Computed values

WSeTe [P6_3mc, hexagonal], 2D slab, 2-layer-thick film
functional: PBE+D3(BJ)
remark: doubtful
electron affinity: 4.44 eV

lutetium fluoride(11-20) [P-3m1, trigonal], 7.7-Å-thick slab
functional: r²SCAN
electron affinity: 1.61 eV